DFT results

1. V_O with added H near the a-Al2O3/a-In3GaZn2O8 interface, 1.3 Å into the amorphous Al2O3 from interface 1: DFT-r2SCAN (remark: one site in one model; a nearby site is lower; a lower state of another sort isn't counted; a lower structure may be missing; the passivant doesn't stay bonded at the defect; binding against interstitial H probably comes from the glass's unlike sites, not an attraction; includes a wider rearrangement of the stack; its depth differs with its charge; not checked against measurements) binding energy (positive if bound) relative to interstitial H 5.8 Å into the amorphous Al2O3 (Fermi level at mid-gap of amorphous In3GaZn2O8) 1.23 eV